DFT results

| compound | case | theory | remark | E_slab+ads − E_slab − E_ads,free [eV] |
|---|---|---|---|---|
| NF3 adsorbate on the clean (111) surface of rhodium | undissociated, 1.01 molecules/nm² | rev-vdW-DF2 | the same calculation in r2SCAN+rVV10 missed its lab check; at best metastable, as a reacted form is lower in r2SCAN+rVV10 | -0.45 |